Calculated properties

With r²SCAN0, we obtain for YbFe2O4 (R-3m) a magnetization M of 1.43 μ_B/atom.

Experimentally, BiOBr (P4/nmm) has a smallest direct gap of 3.0 eV (293 K, optical absorption). With r²SCAN0, we obtain for tetragonal bismuth oxybromide (on the r2SCAN+rVV10 structure) a calculated lowest direct bandgap of 4.25 eV.